At the DFT-PBEsol level, Al-doped rutile TiO2 with 2 Al replacing Ti and 1 O vacancy per 8 formula units (lowest arrangement found, (110) film clamped to the lattice of IrO2, space group Cm, the ideal rutile cell's axes a ≤ b) (remark: not checked against measurements) shows a lattice parameter a of 4.454 Å, a cell length b of 4.454 Å, a length of lattice vector c of 3.155 Å, a volume per formula unit of 31.28 Å^3 and a largest absolute difference between a cell angle and 90° of 1.4 deg.

According to PBEsol + Boltzmann transport with a constant mean free path, La3Ni4Si4 (lanthanum nickel silicide) in #71 (r2SCAN structure, axes a < b < c) (remark: the same calculation in r2SCAN missed its lab check) has a Hall carrier density at 295 K from the absolute value of the average Hall coefficient of 5.68 ×10²² cm⁻³ and a μH(295 K) per nm of mean free path of 0.746 cm²/(V s).